First-principles data

We ran PBEsol+DMFT on FeCo₂S₄ in I4₁/amd and found that its largest lasting moment of a d shell in the paramagnet is 1.060 μB and its largest instantaneous moment of a d shell is 2.080 μB.
We ran PBEsol+DMFT on a substitutional Ni impurity at the Fe site (Ni_Fe) (site 2 of 2) in Fe₂CoPt₃ in P4/mmm (25% Ni-doped) and found that its largest lasting moment of a d shell in the paramagnet is 2.694 μB and its largest instantaneous moment of a d shell is 2.899 μB.
We ran PBEsol+DMFT on Sn substituting for I (site 3 of 4) in BaPdI4O12 in P1 (25% Sn) and found that its largest lasting moment of a d shell in the paramagnet is 0.942 μB and its largest instantaneous moment of a d shell is 1.263 μB.
We ran PBEsol+DMFT on Ta₂WVS₈ in Pmm2 and found that its largest lasting moment of a d shell in the paramagnet is 0.859 μB, its largest instantaneous moment of a d shell is 1.940 μB and its mass enhancement of the quasiparticles is 1.554.